{"formula": "W3Si2", "sg": "P4/mbm", "xc": "SG4", "calculated band gap [eV]": 0.0}
{"formula": "Y2SnTe4", "sg": "P1", "case": "P1 order", "xc": "HSE06", "cell volume per atom [Å³ per atom]": 35}
{"formula": "CaGeTe2", "sg": "P4/mmm", "xc": "r2SCAN", "harmonic average of the effective mass of holes over crystal directions [m₀]": 0.084, "G_VRH [GPa]": 28.65, "Hill Young's modulus E_H [GPa]": 70.81, "c11 [GPa]": 86.43, "c12 [GPa]": 39.76, "c13 [GPa]": 11.70}
{"formula": "chalcopyrite magnesium silicon arsenide", "sg": "I-42d", "xc": "PET-MAD-S 1.6 (machine-learned potential)", "cell volume per atom [Å³ per atom]": 23}